First-principles data

We ran PBEsol + non-self-consistent spin-orbit coupling on rescaled r2SCAN geometries on a free-standing 1.44 nm thick (110) film of RuSi (Pm-3m) (7 atomic layers, 300 K, current along [001]) (remark: not checked against measurements) and found that its width-normalized ballistic conductance is 12.5 G₀/nm, its conductance per unit cross-section in the ballistic limit is 0.670 ×10¹⁵ S/m², its conductance per unit cross section relative to bulk in the ballistic limit is 1.53 and its conductivity ratio σ/σ<sub>bulk</sub> assuming equal, constant relaxation times is 1.07. We ran PBEsol on rescaled r2SCAN geometries on a suspended (001)-oriented film, 2.83 nm in thickness, of tetragonal Al<sub>3</sub>Os<sub>2</sub> (I4/mmm) ([110] transport at 300 K, 20 atomic layers, two Al-terminated surfaces with an as-cut outer Al–Os interlayer distance of 1.26 Å) (remark: not checked against measurements) and found that its width-normalized ballistic conductance is 20.0 G₀/nm, its conductance per unit cross-section in the ballistic limit is 0.546 ×10¹⁵ S/m², its conductance per unit cross section relative to bulk in the ballistic limit is 0.943 and its conductivity ratio σ/σ<sub>bulk</sub> assuming equal, constant relaxation times is 1.01. When a free-standing 1.46 nm thick (110) film of PtAl2 (Fm-3m) (7 atomic layers, 300 K, current along [001]) is calculated with PBEsol + non-self-consistent spin-orbit coupling on rescaled r2SCAN geometries (remark: not checked against measurements), the Sharvin conductance per unit width with E<sub>F</sub> shifted by -0.2 eV is 10.7 G₀/nm, the Sharvin conductance per unit width with E<sub>F</sub> shifted by -0.1 eV is 10.7 G₀/nm, the Sharvin conductance per unit width with E<sub>F</sub> shifted by +0.1 eV is 10.3 G₀/nm and the Sharvin conductance per unit width with E<sub>F</sub> shifted by +0.2 eV is 10.4 G₀/nm. We ran r2SCAN on a suspended (110)-oriented film, 1.87 nm in thickness, of cubic TaN (Fm-3m) (12-atomic-layer film with current flowing along [1-10] at 300 K) (remark: not checked against measurements; magnetic here, unlike the bulk, perhaps spuriously) and found that its width-normalized ballistic conductance is 12.1 G₀/nm, its conductance per unit cross-section in the ballistic limit is 0.501 ×10¹⁵ S/m², its conductance per unit cross section relative to bulk in the ballistic limit is 0.304, its conductivity ratio σ/σ<sub>bulk</sub> assuming equal, constant relaxation times is 0.172 and its majority-spin fraction of the ballistic conductance is 51 %. When a free-standing 1.11 nm thick (10-10) film of Ni2Al3 (P-3m1) (10 atomic layers, both faces Al-terminated, 300 K, current along [1-210]) is calculated with RPBE on rescaled r2SCAN geometries (remark: not checked against measurements), the Sharvin conductance per unit width with E<sub>F</sub> shifted by -0.2 eV is 7.36 G₀/nm, the Sharvin conductance per unit width with E<sub>F</sub> shifted by -0.1 eV is 6.83 G₀/nm, the Sharvin conductance per unit width with E<sub>F</sub> shifted by +0.1 eV is 7.01 G₀/nm and the Sharvin conductance per unit width with E<sub>F</sub> shifted by +0.2 eV is 8.29 G₀/nm. When a suspended (11-20)-oriented film, 0.65 nm in thickness, of hexagonal MoP (P-6m2) (slab of 4 atomic layers, ordered F adlayer (5.6 atoms/nm²) on the top surface, 300 K, transport along [0001]) is calculated with PBEsol on rescaled r2SCAN geometries (remark: not checked against measurements), the width-normalized ballistic conductance is 6.19 G₀/nm, the conductance per unit cross-section in the ballistic limit is 0.746 ×10¹⁵ S/m², the conductance per unit cross section relative to bulk in the ballistic limit is 0.984, the conductivity ratio σ/σ<sub>bulk</sub> assuming equal, constant relaxation times is 0.587 and the ballistic conductance relative to the clean film along the same crystal direction is 1.12. We ran r2SCAN on a free-standing 0.66 nm thick (112) film of NbP (I41md) (6 atomic layers, unlike faces with the top one Nb-terminated, with 3.4 O atoms/nm² adsorbed in an ordered layer on the top face, 300 K, current along [1-10]) (remark: not checked against measurements) and found that its width-normalized ballistic conductance is 1.91 G₀/nm, its conductance per unit cross-section in the ballistic limit is 0.225 ×10¹⁵ S/m², its conductance per unit cross section relative to bulk in the ballistic limit is 3.41 and its conductivity ratio σ/σ<sub>bulk</sub> assuming equal, constant relaxation times is 1.13. When a free-standing 0.41 nm thick (10-11) film of VSi2 (P6222) (9 atomic layers, both faces Si-terminated and cut 0.60 Å above the next Si layer, 300 K, current along [1-210]) is calculated with RPBE on rescaled r2SCAN geometries (remark: not checked against measurements), the width-normalized ballistic conductance is 2.08 G₀/nm, the conductance per unit cross-section in the ballistic limit is 0.390 ×10¹⁵ S/m², the conductance per unit cross section relative to bulk in the ballistic limit is 0.936, the conductivity ratio σ/σ<sub>bulk</sub> assuming equal, constant relaxation times is 1.17 and the majority-spin fraction of the ballistic conductance is 53 %. We ran r2SCAN on a free-standing 1.08 nm thick (0001) film of Os (P63/mmc) (5 atomic layers, with 7.7 H atoms/nm² adsorbed in an ordered layer on the top face, 300 K, current along [11-20]) (remark: not checked against measurements) and found that its Sharvin conductance per unit width with E<sub>F</sub> shifted by -0.2 eV is 16.2 G₀/nm, its Sharvin conductance per unit width with E<sub>F</sub> shifted by -0.1 eV is 18.0 G₀/nm, its Sharvin conductance per unit width with E<sub>F</sub> shifted by +0.1 eV is 18.1 G₀/nm and its Sharvin conductance per unit width with E<sub>F</sub> shifted by +0.2 eV is 18.3 G₀/nm. We ran r2SCAN on a free-standing 0.42 nm thick (01-12) film of Pt2Al3 (P-3m1) (6 atomic layers, 300 K, current along [01-1-1]) (remark: not checked against measurements) and found that its Sharvin conductance per unit width with E<sub>F</sub> shifted by -0.2 eV is 2.41 G₀/nm, its Sharvin conductance per unit width with E<sub>F</sub> shifted by -0.1 eV is 2.47 G₀/nm, its Sharvin conductance per unit width with E<sub>F</sub> shifted by +0.1 eV is 2.97 G₀/nm and its Sharvin conductance per unit width with E<sub>F</sub> shifted by +0.2 eV is 2.63 G₀/nm. When a suspended (10-10)-oriented film, 0.8 nm in thickness, of trigonal Al<sub>3</sub>Pd<sub>2</sub> (P-3m1) (thickness 7 atomic layers, two Al-terminated surfaces, T = 300 K, I ∥ [0001]) is calculated with r2SCAN (remark: not checked against measurements), the Sharvin conductance per unit width with E<sub>F</sub> shifted by -0.2 eV is 3.00 G₀/nm, the Sharvin conductance per unit width with E<sub>F</sub> shifted by -0.1 eV is 3.23 G₀/nm, the Sharvin conductance per unit width with E<sub>F</sub> shifted by +0.1 eV is 2.99 G₀/nm and the Sharvin conductance per unit width with E<sub>F</sub> shifted by +0.2 eV is 3.29 G₀/nm. When a suspended (111)-oriented film, 0.65 nm in thickness, of cubic ScAl<sub>2</sub> (Fd-3m) ([1-21] transport at 300 K, 5 atomic layers, two Al-terminated surfaces with an as-cut outer Al–Sc interlayer distance of 1.64 Å) is calculated with r2SCAN (remark: not checked against measurements; very sensitive to the Fermi level), the width-normalized ballistic conductance is 3.57 G₀/nm, the conductance per unit cross-section in the ballistic limit is 0.423 ×10¹⁵ S/m², the conductance per unit cross section relative to bulk in the ballistic limit is 0.773 and the conductivity ratio σ/σ<sub>bulk</sub> assuming equal, constant relaxation times is 0.688. When a suspended (10-10)-oriented film, 0.37 nm in thickness, of hexagonal TaSi<sub>2</sub> (P6<sub>2</sub>22) ([0001] transport at 300 K, 5-atomic-layer slab with two Si-terminated surfaces, each cleaved 0.66 Å above the underlying Si layer) is calculated with PBEsol + non-self-consistent spin-orbit coupling on rescaled r2SCAN geometries (remark: not checked against measurements), the Sharvin conductance per unit width with E<sub>F</sub> shifted by -0.2 eV is 2.00 G₀/nm, the Sharvin conductance per unit width with E<sub>F</sub> shifted by -0.1 eV is 1.95 G₀/nm, the Sharvin conductance per unit width with E<sub>F</sub> shifted by +0.1 eV is 2.01 G₀/nm and the Sharvin conductance per unit width with E<sub>F</sub> shifted by +0.2 eV is 1.79 G₀/nm. We ran PBEsol on rescaled r2SCAN geometries on a free-standing 1.14 nm thick (100) film of Rh (Fm-3m) (6 atomic layers, with 6.9 Cl atoms/nm² adsorbed in an ordered layer on the top face, 300 K, current along [001]) (remark: not checked against measurements; functionals differ widely on its moments) and found that its width-normalized ballistic conductance is 22.4 G₀/nm, its conductance per unit cross-section in the ballistic limit is 1.53 ×10¹⁵ S/m², its conductance per unit cross section relative to bulk in the ballistic limit is 0.639, its conductivity ratio σ/σ<sub>bulk</sub> assuming equal, constant relaxation times is 0.386 and its ballistic conductance relative to the clean film along the same crystal direction is 0.794. When a free-standing 1.75 nm thick (100) film of CoSi (P213) (32 atomic layers, both faces Co/Si-terminated and cut 0.87 Å above the next Co/Si layer, with 5.2 F atoms/nm² adsorbed in an ordered layer on the top face, 300 K, current along the more conductive in-plane <100> axis) is calculated with RPBE on rescaled r2SCAN geometries (remark: not checked against measurements; functionals differ widely on its moments), the width-normalized ballistic conductance is 4.20 G₀/nm, the conductance per unit cross-section in the ballistic limit is 0.183 ×10¹⁵ S/m², the conductance per unit cross section relative to bulk in the ballistic limit is 2.42, the conductivity ratio σ/σ<sub>bulk</sub> assuming equal, constant relaxation times is 1.96, the majority-spin fraction of the ballistic conductance is 58 % and the ballistic conductance relative to the clean film along the same crystal direction is 0.829. We ran PBEsol on rescaled r2SCAN geometries on a suspended (001)-oriented film, 3.66 nm in thickness, of tetragonal ZrAl<sub>3</sub> (I4/mmm) (D0₂₃ structure, 25 atomic layers, Al-terminated on both faces with the cut 2.14 Å above the next Al/Zr layer, 300 K, current along [110]) (remark: not checked against measurements) and found that its width-normalized ballistic conductance is 21.1 G₀/nm, its conductance per unit cross-section in the ballistic limit is 0.448 ×10¹⁵ S/m², its conductance per unit cross section relative to bulk in the ballistic limit is 1.03 and its conductivity ratio σ/σ<sub>bulk</sub> assuming equal, constant relaxation times is 0.950.